Simulation summary

Compound; Space group; System; Functional; Energy relative to the unstrained cell [meV/atom]; Mean in-plane stress, positive in tension [GPa]
Sc2In2GaN5; R3m; +1.5% biaxial strain in the (0001) plane; PET-OMat-S+D3(BJ) (machine-learned potential); 6.703; 6.046
Cu3Au-type MnNi3; -; -2.25% biaxial strain in the (001) plane; SevenNet-l3i5 (machine-learned potential); 7.390; -4.850